DFT-PBE run on (101̄1)-oriented rhombohedral Au₄Cu surface in R3̄m, 5.0 Å film finished: electronic density of states near the Fermi level (within about 0.2 eV) = 0.333 states/eV per atom
vdW-DF2 run on orthorhombic ordered Hf₀.₅Ti₀.₅Ge in Amm2 (remark: doubtful: it includes the strain energy of another functional's geometry) finished: formation energy = -0.1 eV per atom
PET-OMAD-S (machine-learned potential) run on tetragonal Na₃PSe₄ (sodium tetraselenophosphate) in P4̄2₁c finished: V/N = 24 Å³ per atom
PBE+D3 run on monoclinic Zn₂SnSiN₄ in Pc finished: formation energy = -0.5 eV per atom
MACE-MPA-0 (machine-learned potential) run on triclinic Ba₃B₆SnGeO₁₆ in P1 finished: formation energy = -2.6 eV per atom
SevenNet-l3i5 (machine-learned potential) run on (112̄0)-oriented wurtzite boron nitride surface, 8.9 Å film finished: surface energy γ = 2.0 J/m2
DFT (LDA) run on (010)-oriented orthorhombic FeNiB surface in Ima2, 10.0 Å film finished: computed band gap = 0.0 eV
DFT-PBEsol run on (100)-oriented monoclinic YSc₄N₅ surface in C2/m, 9.3 Å film finished: surface energy γ = 3.0 J/m2
DFT (r2SCAN) run on MgZnO2 in R-3m finished: formation energy = -2.3 eV per atom
PET-MAD-S 1.6+D3(BJ) (machine-learned potential) run on monoclinic YSc₅N₆ in P2/m finished: V/N = 12 Å³ per atom
DFT-PBEsol run on IrNiGe2 in Pmn21, (100) surface, 7.2 Å film finished: average nearest-neighbor distance = 2.373 Å, slab thickness between the outermost nuclei = 5.513 Å, shortest interatomic distance = 2.327 Å
DFT-PBEsol run on beta-AuSe in C2/m, (010) surface, 5.6 Å film finished: electronic density of states near the Fermi level (within about 0.2 eV) = 0.442 states/eV per atom
PBE+D3(BJ) run on monoclinic TaWS₄ in Cm, atomically thin sheet, 2 layers finished: average nearest-neighbor distance = 2.424 Å, out-of-plane distance between the outermost atoms = 9.100 Å, average interlayer distance d = 5.943 Å
DFT-PBE run on tetragonal ordered FeS₀.₅Se₀.₅ in P4mm, atomically thin sheet, 3 layers (remark: doubtful) finished: vacuum work function = 4.3 eV
DFT-PBE run on cubic ordered Al₀.₂₅Ga₀.₇₅P in P4̄3m (remark: doubtful: it includes the strain energy of another functional's geometry) finished: formation energy = -0.5 eV per atom
optB88-vdW run on tetragonal La₃In₄Ga in I4/mcm finished: formation energy = -0.6 eV per atom